{"formula": "TiZrGeSi3", "sg": "C222_1, #20", "xc": "HSE06 hybrid DFT", "electronic density of states near the Fermi level (within about 0.4 eV) [states/eV per atom]": 0.300}
{"formula": "WSe6ICl6", "sg": "P-1, #2", "case": "V_Se^0 (site 3 of 3), cell size N_atoms = 28", "xc": "DFT-LDA", "electronic density of states near the Fermi level (within about 0.4 eV) [states/eV per atom]": 0.580}
{"formula": "Ga6N5Sb", "sg": "Pm", "case": "neutral Cu interstitial, 24-atom cell", "xc": "HSE06 hybrid DFT", "electronic density of states near the Fermi level (within about 0.4 eV) [states/eV per atom]": 0.050}
{"formula": "MgRh2Si", "sg": "Cmcm", "case": "neutral Si vacancy, 24-atom cell", "xc": "rev-vdW-DF2", "electronic density of states near the Fermi level (within about 0.4 eV) [states/eV per atom]": 0.600}
{"formula": "MoHf3C2Si2", "sg": "P3m1, #156", "xc": "HSE06 hybrid DFT", "electronic density of states near the Fermi level (within about 0.4 eV) [states/eV per atom]": 0.243}
{"formula": "BiAg3Se4", "sg": "C2/m, #12", "case": "Sb_Se (next to 4 Ag and 2 Bi), 1 of 16 replaced", "xc": "r2SCAN meta-GGA", "electronic density of states near the Fermi level (within about 0.4 eV) [states/eV per atom]": 0.381}
{"formula": "Al2PtRu", "sg": "P4/mmm, #123", "case": "V_Al^0, cell size N_atoms = 32", "xc": "r2SCAN meta-GGA", "electronic density of states near the Fermi level (within about 0.4 eV) [states/eV per atom]": 0.177}
{"formula": "rutile VO2", "sg": "P42/mnm", "case": "Se substituting for O, 25% Se", "xc": "LAK", "electronic density of states near the Fermi level (within about 0.4 eV) [states/eV per atom]": 0.413, "near-EF spin polarization [%]": 77.91, "net spin magnetisation per cell [Bohr magnetons]": 2.086, "largest local spin magnetic moment μ_spin [Bohr magnetons]": 1.308}
{"formula": "Zr2GeAsTe2", "sg": "P-4m2", "xc": "rev-vdW-DF2", "electronic density of states near the Fermi level (within about 0.4 eV) [states/eV per atom]": 0.360}
{"formula": "Sn4Rh6La", "sg": "P-6m2, #187", "case": "In_Sn (6-fold site), In doping level: 25%", "xc": "rev-vdW-DF2", "electronic density of states near the Fermi level (within about 0.4 eV) [states/eV per atom]": 0.573}
{"formula": "Zr3N2S", "sg": "P6_3/mmc, #194", "case": "V_S^0, cell size N_atoms = 48", "xc": "HSE03", "electronic density of states near the Fermi level (within about 0.4 eV) [states/eV per atom]": 0.300}
{"formula": "Ir12Hf3Sc", "sg": "P4/mmm, #123", "xc": "vdW-DF2", "electronic density of states near the Fermi level (within about 0.4 eV) [states/eV per atom]": 0.826}
{"formula": "CdPt5P", "sg": "P4/mmm, #123", "xc": "r2SCAN meta-GGA", "electronic density of states near the Fermi level (within about 0.4 eV) [states/eV per atom]": 0.408}
{"formula": "Hf5S3Se5Te2", "sg": "P3m1", "case": "I substituting for Se (site 2 of 5), 1 in 15", "xc": "rVV10", "electronic density of states near the Fermi level (within about 0.4 eV) [states/eV per atom]": 0.259}
{"formula": "MAX-phase GaTi2N", "case": "Cr_Ga, 1 of 8 replaced", "xc": "HSE06 hybrid DFT", "electronic density of states near the Fermi level (within about 0.4 eV) [states/eV per atom]": 0.306, "near-EF spin polarization [%]": -3.01, "net spin magnetisation per cell [Bohr magnetons]": 3.03, "largest local spin magnetic moment μ_spin [Bohr magnetons]": 3.832}
{"formula": "NbRbCsCl4Br2", "sg": "I-4m2, #119", "xc": "LDA+SOC", "electronic density of states near the Fermi level (within about 0.4 eV) [states/eV per atom]": 0.777}
{"formula": "AgCoBa2N", "sg": "P4/mmm, #123", "xc": "r2SCAN meta-GGA", "electronic density of states near the Fermi level (within about 0.4 eV) [states/eV per atom]": 0.468}
{"formula": "Ag3InSn2", "sg": "Cmcm", "xc": "HSE06 hybrid DFT", "electronic density of states near the Fermi level (within about 0.4 eV) [states/eV per atom]": 0.291}
{"formula": "InMg7", "sg": "Fm-3m, #225", "case": "V_Mg^0 (next to 12 Mg), cell size N_atoms = 64", "xc": "DFT (PBEsol)", "electronic density of states near the Fermi level (within about 0.4 eV) [states/eV per atom]": 0.439}
{"formula": "Y5Ir2Ga", "sg": "Fmmm", "case": "Hf substituting for Y (3-fold site), 1 in 20", "xc": "r2SCAN meta-GGA", "electronic density of states near the Fermi level (within about 0.4 eV) [states/eV per atom]": 0.878}
{"formula": "Sc4Sn3", "sg": "I-43d", "case": "neutral Sc vacancy, 28-atom cell", "xc": "r2SCAN meta-GGA", "remark": "doubtful: the average over energy may be far from the value at the Fermi level itself, and can even change the other way", "electronic density of states near the Fermi level (within about 0.4 eV) [states/eV per atom]": 0.511}
{"formula": "InCaSr2N", "sg": "P4/mmm, #123", "xc": "DFT (PBEsol)", "electronic density of states near the Fermi level (within about 0.4 eV) [states/eV per atom]": 0.846}
{"formula": "VMoTa2S8", "sg": "Pmm2, #25", "case": "Cl_S (next to 2 Ta and 1 V), Cl doping level: 12.5%", "xc": "vdW-DF-C09", "electronic density of states near the Fermi level (within about 0.4 eV) [states/eV per atom]": 0.465, "net spin magnetisation per cell [Bohr magnetons]": 0.000, "largest local spin magnetic moment μ_spin [Bohr magnetons]": 0.001}
{"formula": "AlHf2N MAX phase", "case": "N_Al^0, cell size N_atoms = 32", "xc": "HSE06 hybrid DFT", "electronic density of states near the Fermi level (within about 0.4 eV) [states/eV per atom]": 0.289}
{"formula": "Au2Nb", "sg": "P6/mmm, #191", "case": "Ge_Au, 1 of 18 replaced", "xc": "v2-sregTM", "electronic density of states near the Fermi level (within about 0.4 eV) [states/eV per atom]": 0.580}
{"formula": "Sn2La9Mg", "sg": "P4/mmm, #123", "case": "V_Sn^0, cell size N_atoms = 24", "xc": "r2SCAN meta-GGA", "remark": "doubtful: the average over energy may be far from the value at the Fermi level itself, and can even change the other way", "electronic density of states near the Fermi level (within about 0.4 eV) [states/eV per atom]": 1.351}
{"formula": "Ir5Rh3", "sg": "Cmmm", "case": "Pt substituting for Rh (next to 10 Ir and 2 Rh), 1 in 12", "xc": "HSE06 hybrid DFT", "electronic density of states near the Fermi level (within about 0.4 eV) [states/eV per atom]": 0.831}
{"formula": "SrGa2Al6", "sg": "P4/mmm", "case": "Si substituting for Al (site 2 of 3), 1 in 24", "xc": "r²SCAN+rVV10", "electronic density of states near the Fermi level (within about 0.4 eV) [states/eV per atom]": 0.406}
{"formula": "WZnN2", "sg": "P6_3mc, #186", "case": "Bi_W, 1 of 8 replaced", "xc": "r2SCAN meta-GGA", "electronic density of states near the Fermi level (within about 0.4 eV) [states/eV per atom]": 0.148}
{"formula": "Hf5ZrC4N2", "sg": "P3m1", "case": "S substituting for C (site 1 of 4), 1 in 16", "xc": "vdW-DF2", "electronic density of states near the Fermi level (within about 0.4 eV) [states/eV per atom]": 0.203}
{"formula": "AlB2-type magnesium diboride", "sg": "P6/mmm, #191", "xc": "HSEsol", "electronic density of states near the Fermi level (within about 0.4 eV) [states/eV per atom]": 0.174}
{"formula": "Al3Cu2RhZr3", "sg": "P31m, #157", "case": "B_i^0, cell size N_atoms = 27", "xc": "mTASK", "electronic density of states near the Fermi level (within about 0.4 eV) [states/eV per atom]": 0.510}